- ordered BaZr<sub>0.5</sub>Ti<sub>0.5</sub>O<sub>3</sub> [Amm2], Ta dopant on a Ti site, 1 in 4: RPBE (remark: doubtful: it includes the strain energy of another functional's geometry) substitution energy E<sub>sub</sub> 1.18 eV